Simulation summary

According to r2SCAN on r2SCAN+rVV10 geometries, an O atom (in CO2; bonded to C; accepting an H bond from O) of reacted CO2 (inserted into a surface Si-O bond) on SiO2 (amorphous, dried, strained and exposed Si, free OH: 1.4/nm²) (adsorbed at a surface density of 0.69 × 10¹⁴ per cm²) (remark: one small patch, and a learned potential made the glass; the surface is metastable, as it has a lower form; other products may be lower) has a Bader charge on O in the ground state of -1.20 e, a Bader charge on core-ionised O, counting the hole's positive charge of -0.66 e and an extra electrons in the adsorbate's Bader volumes with the core hole relative to the ground state (overestimate of charge transfer) of 0.29.